Simulation summary

Task: estimate the PBEsol result for MoFe$_{2}$Al (Fm$\bar{3}$m, No. 225).
Answer: net spin moment 0.20 μ_B/atom

Task: estimate the optB86b-vdW result for magnetite (Fe$_{3}$O$_{4}$).
Answer: net spin moment 0.57 μ_B/atom
In experiments on it, the saturation moment per atom is 0.57 μB (inverse spinel, 0 K, rounded value).

Q: What does r2SCAN+rVV10 give for IrCo2Ni (R-3m) (remark: not the ground state)?
A: The net spin moment is 1.31 μ_B/atom.

Task: estimate the PBE result for Ba$_{2}$Mn$_{2}$Sb$_{3}$Bi (Immm, No. 71) ((001) in-plane biaxial strain of +1.5%).
Answer: net spin moment 0.00 μ_B/atom

Q: What does r2SCAN give for AgCuVO$_{3}$ (Pnna, No. 52)?
A: The net spin moment is 0.17 μ_B/atom.

Task: estimate the PBE result for HfTiV$_{2}$O$_{8}$ (C222, No. 21).
Answer: net spin moment 0.17 μ_B/atom

Task: estimate the optB86b-vdW result for O6RuSnSr2 (I4/m, tetragonal) (under uniaxial strain of +1% in the [001] direction).
Answer: net spin moment 0.20 μ_B/atom

Q: What does PBE give for beta-Co?
A: The net spin moment is 1.66 μ_B/atom.
Experimentally, it has a saturation moment per atom of 1.753 μB (fcc, 0 K).

Q: What does r2SCAN give for Ga$_{2}$V$_{2}$O$_{7}$ (Fd$\bar{3}$m, No. 227)?
A: The net spin moment is 0.00 μ_B/atom.

Q: What does PBE give for Fe$_{2}$PtCo (Pmmm, No. 47) (at the lattice parameters of Fe$_{2}$PtPd)?
A: The net spin moment is 1.93 μ_B/atom.

Task: estimate the PBEsol result for Ba$_{2}$VNbO$_{6}$ (P4/mmm, No. 123) (+1.5% uniaxial deformation along [001], cell otherwise fixed).
Answer: net spin moment 0.16 μ_B/atom

Q: What does LDA give for Al$_{4}$Mn (R$\bar{3}$m, No. 166) (pressurized to 4.5 GPa)?
A: The net spin moment is 0.30 μ_B/atom.

Task: estimate the PBE result for G-phase Ti$_{6}$Co$_{7}$Al$_{16}$.
Answer: net spin moment 0.00 μ_B/atom

Q: What does PBE give for an atomically thin sheet of CuF$_{2}$ (both in-plane lattice constants changed by +2.4%)?
A: The net spin moment is 0.33 μ_B/atom.

Task: estimate the PBEsol+U result for BaMnO$_{3}$ (P6$_{3}$mc, No. 186) (ferromagnetically ordered).
Answer: net spin moment 0.60 μ_B/atom

Q: What does LDA give for D03 Fe$_{3}$Al?
A: The net spin moment is 1.19 μ_B/atom.
Experimentally, it has a saturation moment per atom of 1.3 μB.